Calculated properties

Crystal  Space group  Functional  Remark  net magnetization [μ_B/atom]
IrRuP  F4̄3m  DFT (r2SCAN)  -  0.00
LiNaB₂O₄  P1̄  DFT (r2SCAN)  -  0.00
YLaB₈  Cmmm  DFT-PBE  -  0.00
Ru₃PrB₂  P6/mmm  DFT-PBE  4f moments left out  0.00
AuLiTe  P4/nmm  DFT (r2SCAN)  -  0.00
Li5TlO3  P3m1  r2SCANh  -  0.00
CaThF6  P-6  DFT (r2SCAN)  -  0.00
Sn₄CdK₂  I4̄2m  DFT (r2SCAN)  -  0.00